- Ni2PPt (space group Cmcm, no. 63): DFT (r2SCAN) reflectivity (450 nm) 45 %, reflectivity (550 nm) 50 %, reflectivity (633 nm) 56 %, reflectivity (650 nm) 57 %
- La2NiSn2 (space group C2/m, no. 12): DFT (r2SCAN) reflectivity (450 nm) 44 %, reflectivity (550 nm) 42 %, reflectivity (633 nm) 45 %, reflectivity (650 nm) 45 %